We ran DFT-PBEsol on MgCd7Si4 (space group P-43m) and found that its reflectivity R(λ = 589 nm) is 60.27 % and its k at 193 nm is 1.953.
When AuCd-type MoPt is calculated with BLYP, the DOS near EF (about ±0.4 eV) is 0.701 states/eV per atom.
When the Pd-Au-Sn compound Pd₄Au₃Sn₂ (space group C2/m, no. 12) is calculated with PET-OMAD-S (machine-learned potential), the GH is 25.20 GPa, the Young's modulus E in the Hill approximation is 71.65 GPa, the ν_VRH is 0.421, the vL (polycrystal) is 3.642 km/s, the transverse elastic wave velocity in the polycrystal is 1.342 km/s and the θD from the mean sound velocity is 178.1 K.
When the (010) facet of tin selenide Sn₅Se₆ (space group C2/m, no. 12) (6.1-Å-thick slab) is calculated with DFT-r2SCAN, the surface energy is 0.60 J m⁻².
When the (100) facet of ordered Mg₀.₂Cd₀.₈S₀.₆Te₀.₄ (space group I4̄m2, no. 119) (6.5-Å-thick slab) is calculated with r²SCAN+D3(BJ)-ATM, the surface energy is 0.50 J m⁻².
We ran SevenNet-0 (machine-learned potential) on TiW3N4 (space group Imm2) and found that its enthalpy of formation is -0.59 eV atom⁻¹.
When a neutral O vacancy in HfGeO4 (space group P4/nbm) (48-atom cell, from the pure elements) is calculated with r²SCAN+D3(BJ), the energy of formation is 4.61 eV.
When a neutral vacancy on the Te sublattice (VTe) in a sheet of ordered GaTe₀.₅Se₀.₅ (32 atoms/cell) is calculated with DFT (LDA), the electron affinity χ is 4.51 eV.
When the (11-20) surface of Ti4C3Bi (space group R-3m) (4.7 Å film) is calculated with DFT-HSE06 (remark: doubtful: it includes the strain energy of another functional's geometry), the surface energy is 2.52 J m⁻².
We ran DFT-r2SCAN on a substitutional Zr impurity at the Y site (ZrY) in yttrium iridium silicide YIr₂Si₂ (space group Cmme, no. 67) (substitution level 1/6) and found that its energy of substitution is 0.71 eV.
When a neutral vacancy on the Mg sublattice (VMg) in Mg-Pd-Ga compound Mg₂PdGa₈ (space group P4/mmm, no. 123) (pure-element reservoirs, 33-atom supercell) is calculated with DFT-PBEsol, the energy of formation is 0.47 eV.
When ordered Cs₀.₅Rb₀.₅VN₂ (space group F4̄3m, no. 216) is calculated with DFT-HSE06 (remark: doubtful: the cell and its end members may not have kept one structure), the alloy formation enthalpy from the I4̄2d parent compounds RbVN₂ and CsVN₂ is -1.613 meV atom⁻¹.
When the (100) facet of La-Ir-Ga compound LaIr₂Ga₂ (space group P4/nmm, no. 129) (6.4-Å-thick slab) is calculated with DFT-r2SCAN, the DOS near EF (about ±0.2 eV) is 0.550 states/eV per atom.
We ran MS-B86bl on a neutral Au vacancy (site 2 of 3) in Zr4Au3In (space group P4/mmm) (32-atom cell) and found that its DOS near EF (about ±0.4 eV) is 0.968 states/eV per atom.
When the (100) facet of strontium oxide SrO₃ (space group Aea2, no. 41) (11.7-Å-thick slab) is calculated with DFT-PBEsol, the electron affinity χ is 1.84 eV.
When BiGaSe3 (space group P21/m) is calculated with DFT-PBEsol, the min. internuclear distance is 2.333 Å.
When the Ca-Pt-Sn compound CaPtSn (space group P31m, no. 157) is calculated with DFT-r2SCAN, the DOS near EF (about ±0.4 eV) is 0.437 states/eV per atom.
We ran r²SCAN+rVV10 on the Ti-Co compound Ti₃Co (space group Cmcm, no. 63) and found that its DOS near EF (about ±0.4 eV) is 1.193 states/eV per atom.
We ran DFT-HSE06 on the (110) facet of Ir-Co-Ga compound IrCoGa₂ (space group P4/mmm, no. 123) (8.3-Å-thick slab) and found that its DOS near EF (about ±0.2 eV) is 0.207 states/eV per atom, its spin polarization near EF is 18.32 % and its max. atomic spin moment ms is 1.861 μ_B.
We ran MACE-MPA-0 (machine-learned potential) on the Cr-Co-Rh compound CrCo₃Rh₅ (space group Imm2, no. 44) and found that its transverse elastic wave velocity in the polycrystal is 3.419 km/s and its θD from the mean sound velocity is 481.7 K.
When the sodium lutetium selenide NaLuSe₂ (space group R3̄m, no. 166) is calculated with sX-LDA, the theoretical energy gap is 2.47 eV.
When Ca2Ni3AlSi4 (space group P-4m2) is calculated with DFT-r2SCAN, the unit-cell edge length a is 3.944 Å and the unit-cell parameter c is 10.01 Å.
When ordered Ga₀.₂Al₀.₈N (space group Immm, no. 71) is calculated with LAK (remark: doubtful: it includes the strain energy of another functional's geometry), the enthalpy of formation is -1.12 eV atom⁻¹.
We ran rVV10 on Bi substituting for Te (site 1 of 3) in alpha-As2Te3 (space group C2/m) (8.33% Bi) and found that its theoretical electronic gap between occupied and empty levels is 0.000 eV.
When the (100) facet of niobium silicide Nb₃Si₂ (space group P4/mbm, no. 127) (16.8-Å-thick slab) is calculated with DFT-PBEsol, the WF is 4.36 eV.
We ran SCAN on ordered Al₀.₇₅Ga₀.₂₅SF (space group P3m1, no. 156) (remark: doubtful: it includes the strain energy of another functional's geometry) and found that its enthalpy of formation is -2.08 eV atom⁻¹.
When ordered Zr₂.₅Ti₁.₅AuAg (space group Imm2, no. 44) is calculated with DFT-r2SCAN, the DOS near EF (about ±0.4 eV) is 0.711 states/eV per atom and the alloy formation enthalpy from the P4/mmm parent compounds Zr₄AuAg and Ti₄AuAg is 27.9 meV atom⁻¹.
When the barium gold oxide BaAuO₂ (space group C2/m, no. 12) is calculated with DFT-r2SCAN, the mean atomic volume is 23.3 A^3/atom.
We ran v2-sregTM on a (100) film of Hf2In5 (about 10 Å thick, with Tl for the outermost In) and found that its DOS near EF (about ±0.2 eV) is 0.728 states/eV per atom.
We ran DFT-r2SCAN on the (101̄0) facet of scandium vanadium boride ScV₂B₆ (space group P6/mmm, no. 191) (13.6-Å-thick slab) and found that its WF is 5.48 eV.
When a substitutional Ga impurity at the Si site (GaSi) in BeSiSb₂ (space group I4̄2d, no. 122) (substitution level 1/8) is calculated with WC, the theoretical max. energy gap near EF is 0.328 eV and the theoretical electronic gap between occupied and empty levels is 0.000 eV.
We ran DFT-HSE06 on Sr2Pt3Sn (space group R-3m) and found that its DOS near EF (about ±0.4 eV) is 0.368 states/eV per atom.